{"formula": "the reactant complex of the gas-phase abstraction Pt(MeCp)(CH3)3 + NH2 → Pt(MeCp)(CH2)(CH3)2 + NH3", "case": "doublet", "xc": "ωB97M-V//ωB97X-D3(BJ)", "remark": "not checked against measurements", "H − H(separated reactants) at 298 K [kJ/mol]": -11.6}
{"formula": "the product complex of the gas-phase protolysis Cu(iPr-amd) + CH3OH → Cu(CH3O) + HiPr-amd", "case": "singlet; HiPr-amd: N,N'-diisopropylacetamidine, iPr-amd: N,N'-diisopropylacetamidinate", "xc": "r2SCAN-D4//ωB97X-D3(BJ)", "remark": "not checked against measurements", "H − H(separated reactants) at 298 K [kJ/mol]": -168.1}
{"formula": "the reactant complex of the gas-phase insertion IrH(CO)4 + SiH2 → Ir(SiH3)(CO)4", "case": "singlet", "xc": "ωB97M-V//ωB97X-D3(BJ)", "remark": "not checked against measurements", "H − H(separated reactants) at 298 K [kJ/mol]": -59.4}
{"formula": "pre-reaction complex of the gas-phase insertion ScCl3 + SiF2 → Sc(SiClF2)Cl2", "case": "singlet", "xc": "PW6B95-D3(BJ)//ωB97X-D3(BJ)", "remark": "not checked against measurements", "H − H(separated reactants) at 298 K [kJ/mol]": -109.8}
{"formula": "precursor complex for gas-phase formation of WO(NH2NH)(OH)Cl2 by addition of WO2Cl2 and N2H4", "case": "singlet", "xc": "ωB97M-V//ωB97X-D3(BJ)", "remark": "not checked against measurements", "H − H(separated reactants) at 298 K [kJ/mol]": -97.1}
{"formula": "product complex for the gas-phase silylation reaction Ni(CH2CHCH2)2 + SiH4 → Ni(CH2CHCH2)(SiH3) + CH3CHCH2", "case": "singlet", "xc": "ωB97M-V//ωB97X-D3(BJ)", "remark": "not checked against measurements", "H − H(separated reactants) at 298 K [kJ/mol]": -55.8}
{"formula": "pre-reactive complex for the oxidative addition reaction IrH(CO)3 + NH3 → IrH2(NH2)(CO)3 in the gas phase", "case": "singlet", "xc": "PBE0-D3(BJ)//ωB97X-D3(BJ)", "remark": "not checked against measurements", "H − H(separated reactants) at 298 K [kJ/mol]": -42.3}
{"formula": "reactant complex of the gas-phase reaction HfCpCl3 + Si(NH2)(OSiH3)3 → Hf(NH2)CpCl2 + SiCl(OSiH3)3", "case": "singlet; second reactant: a molecular model of an amino group on oxide; surface modeled: silicon oxynitride", "xc": "PW6B95-D3(BJ)//ωB97X-D3(BJ)", "remark": "not checked against measurements", "H − H(separated reactants) at 298 K [kJ/mol]": -106.8}
{"formula": "the product complex of the gas-phase protolysis Ni(CH2CHCH2)Cp + HCl → Ni(CH2CHCH2)Cl + CpH", "case": "singlet", "xc": "PBE0-D3(BJ)//ωB97X-D3(BJ)", "remark": "not checked against measurements", "H − H(separated reactants) at 298 K [kJ/mol]": -39.0}
{"formula": "pre-reactive complex in the gas-phase reaction of Al(CH3)3 with HOSiH2OSiH2OH to give Al(OSiH2OSiH2OH)(CH3)2 and CH4", "case": "singlet; second reactant: a molecular model of a pair of neighbouring silanols; surface modeled: silica", "xc": "PW6B95-D3(BJ)//ωB97X-D3(BJ)", "remark": "not checked against measurements", "H − H(separated reactants) at 298 K [kJ/mol]": -77.6}
{"formula": "reactant complex of the gas-phase reaction Hf(CH3O)(MeCp)2(CH3) + Si(OH)(NH2)3 → Hf(OSi(NH2)3)(CH3O)(MeCp)2 + CH4", "case": "singlet; second reactant: a molecular model of a silanol on nitride; surface modeled: silicon nitride", "xc": "PBE0-D3(BJ)//ωB97X-D3(BJ)", "remark": "not checked against measurements", "H − H(separated reactants) at 298 K [kJ/mol]": -40.4}
{"formula": "product complex of the gas-phase ligand exchange Rh(acac)3 + AlH3 → RhH(acac)2 + AlH2(acac)", "case": "singlet; acac: acetylacetonate", "xc": "PW6B95-D3(BJ)//ωB97X-D3(BJ)", "remark": "not checked against measurements", "H − H(separated reactants) at 298 K [kJ/mol]": -242.6}